DFT results

crystal  space group  theory  remark  site-resolved spin magnetic moment of Cr [μ_B]
spinel ZnCr2S4  Fd-3m  HSE06+D3  D3 may have made this false  2.83